Computed values

Compound & Space group & Case & Theory & Result \\
\hline
ScZnAlO$_{4}$ & #160 & silver substituting for zinc (Ag$_{\mathrm{Zn}}$), 1 in every 4 substituted & GGA-PBEsol & lattice constant a 3.256 Å; lattice parameter c 25.17 Å; mean distance between the dopant and its 4 nearest neighbours 2.172 Å; lattice volume change on a per-atom basis 1.971 % \\
Sn$_{2}$PtSSe$_{5}$ & #8 & - & LDA & calculated minimum vertical band gap 0.981 eV \\
lithium nitride hydride (Li$_{4}$NH) & #88 & (001) face, 12.3 Å thick film & SevenNet-0 (machine-learned potential) & E$_{surf}$ 0.68 J/m² \\
Mo$_{2}$SeTe$_{3}$ & #6 & bismuth substituting for tellurium (Bi$_{\mathrm{Te}}$) (site 3 of 6), doped with 16.7% bismuth & r2SCAN+D3(BJ) & lattice constant a 6.234 Å; b-axis length 3.417 Å; lattice parameter c 13.69 Å; mean distance between the dopant and its 3 nearest neighbours 2.854 Å; lattice volume change on a per-atom basis -0.583 % \\